First-principles data

With HSE06 on r²SCAN geometries, we obtain for an O atom (bonded to 1 In and 2 Zn; 3.73 Å from the defect) at interstitial H (charge -1; as a hydroxyl; nearest metals Zn at 2.4 Å, Zn at 2.5 Å, In at 2.6 Å, In at 2.6 Å and In at 2.8 Å) in amorphous oxide of In and Zn in the atomic ratio 1:2 (remark: such values missed their lab check; a learned potential made the glass; it may ionize in a larger cell; metals trap two of the electrons, and in HSE06 such forms are almost never as stable as charge +1; includes a lasting rearrangement of the glass) a ¹⁷O quadrupole coupling constant (C_Q) of 4.03 MHz.

Calculations on the reactant complex of the gas-phase oxidative addition Rh(C2H4)Cp + HCl → RhH(C2H4)CpCl (singlet) with PBE0-D3(BJ)//ωB97X-D3(BJ) (remark: not checked against measurements) yield an enthalpy relative to the separated reactants at 298 K of -48.3 kJ mol⁻¹.

With r²SCAN+rVV10//rev-vdW-DF2, we obtain for SiI2CH3* dissociation into CH3* and SiI2* on Mo(110) (remark: the same calculation in rev-vdW-DF2 missed its lab check; a reactant or product has no intact minimum; further bonds break past the saddle) an activation energy (Ea) relative to the adsorbed reactant state of 1.05 eV.

Calculations on an In atom (bonded to 6 O at 2.06 to 2.45 Å) (the higher in coupling of 2 such) in amorphous In-Ga-Zn oxide (In:Ga:Zn = 2:2:1) (defect-free, quenched sample 6) with LAK on r²SCAN geometries (remark: such values missed their lab check, which had only other elements; a learned potential made the glass) yield a quadrupole coupling constant C_Q of ¹¹⁵In of 339 MHz.

With scalar-relativistic CCSD(T), we obtain for an isolated pair of neutral Al and Si atoms (lowest electronic state found, head-on collision, by centre-of-mass energy) (remark: not checked against measurements) a distance of closest approach at 1 eV of 1.769 angstrom, a distance of closest approach at 3 eV of 1.656 angstrom, a distance of closest approach at 10 eV of 1.437 angstrom, a distance of closest approach at 30 eV of 1.144 angstrom, a distance of closest approach at 100 eV of 0.822 angstrom and a distance of closest approach at 300 eV of 0.600 angstrom.

Calculations on the reaction O-H* + Mo(NtBu)2(NMe2)2 → O-Mo(NtBu)2(NMe2)* + HNMe2 (Mo(NtBu)2(NMe2)2 = bis(tert-butylimido)bis(dimethylamido)molybdenum) at a full inhibitor layer of butylphosphonic acid (bound by BuPO3H2 + OH* → PC4H10O3* + H2O; 5.4 per nm²), less one molecule per cell, on amorphous Al2O3 with 7.2 OH per nm² (1.11 nm² cell) with HSE06-D3(BJ)//r²SCAN+rVV10 (remark: not checked against measurements; from a constrained structure, not a true saddle; one patch of a glass that a learned potential made; the reference layer relaxed to a lower form; the slab has a lower form) yield an apparent activation energy relative to the separated reactants of 7.97 eV and an increase in TS energy caused by the inhibitor, relative to the uninhibited surface, each at its best site of 9.17 eV.

Calculations on MoO2Cl2 adsorbed on a full inhibitor layer of acetic acid (bound by AcOH + OH* → C2H3O2* + H2O; 4.5 per nm²), less one molecule per cell, on hydroxylated monoclinic ZrO2 (-111) surface with a bridging OH density of 4.5 nm⁻² (10 Pa gas pressure, 1.33 nm² cell) with transition-state theory on rev-vdW-DF2//r²SCAN+rVV10 (remark: not checked against measurements; with estimated vibrations) yield a log₁₀ of the equilibrium fractional surface coverage of the undissociated molecule at 400 °C, reactions excluded of -2.3.

Calculations on a free pair of neutral potassium and hafnium atoms (state: lowest found, energy reference: free atoms) with scalar-relativistic LDA (remark: not checked against measurements; lacks spin-orbit coupling, which matters here) yield an interatomic potential at 1 Å of 139.4 eV, an interatomic potential at 1.1 Å of 91.10 eV, an interatomic potential at 1.2 Å of 60.71 eV, an interatomic potential at 1.3 Å of 40.95 eV, an interatomic potential at 1.4 Å of 27.86 eV and an interatomic potential at 1.5 Å of 18.79 eV.

With HSE06 on r²SCAN geometries, we obtain for a Zn atom (bonded to 4 O; 2.40 Å from the defect) at an O vacancy (charge +2; the missing O was bonded to 1 In and 3 Zn; nearest metals Zn at 2.4 Å, Zn at 2.4 Å, Zn at 2.4 Å, In at 2.6 Å and Zn at 3.1 Å) in amorphous In-Ga-Zn oxide (In:Ga:Zn = 1:1:4) (remark: such values missed their lab check; a learned potential made the glass; includes a lasting rearrangement of the glass) a ⁶⁷Zn C_Q of 26.4 MHz.

With DD-PBE0 on HSE06 geometries, we obtain for the C_Si–S_Si pair in diamond cubic silicon (Fd-3m, cubic) (charge +1, spin 1/2, about C3v symmetry, nucleus: Si with 4 Si at 2.35 to 2.36 Å, 5.53 Å from the atom with the most spin, mean of 3 alike) (remark: sensitive to the k-mesh) an integrated spin magnetization in the atom's Voronoi volume of 0.014 electrons.

Calculations on a Cu_Si center in cobalt disilicide (CoSi2) (Fm-3m, cubic) with r2SCAN yield a Bader charge on Cu of 0.09 e, a local magnetic moment on Cu of 0.0 μ_B, a relaxation volume of 1.4 Å^3, a minimum Cu-Co distance of 2.32 angstrom and a minimum Cu-Si distance of 2.67 angstrom.

Calculations on the gas-phase reaction ZnMe(NHMe) → ZnHMe + HN=CH2 with ωB97M-V//PBE0-D3(BJ) (remark: not checked against measurements) yield a ΔH(298 K) of reaction of 114.4 kJ mol⁻¹, a ΔGr at 298 K and 1 bar of 78 kJ mol⁻¹, a ΔGr at 500 K and 1 bar of 51 kJ mol⁻¹ and a ΔGr at 700 K and 1 bar of 24 kJ mol⁻¹.